DFT results

| Compound | Space group | Case | Functional | Result |
|---|---|---|---|---|
| Sr2Au3CuGa4 | C222 | Ge substituting for Ga (site 1 of 3), 1 in 12 | PBEsol | ΔE_sub 0.19 eV |
| tetragonal UCu4Al8 | I4/mmm | neutral point defect U_Cu, 26 atoms per supercell | PBEsol | DOS within ~0.4 eV of E_F 0.829 states/eV per atom; spin polarization P close to the Fermi level 17.88 %; M_tot per cell 2.107 Bohr magnetons; largest single-site spin moment (m_max) 2.123 Bohr magnetons |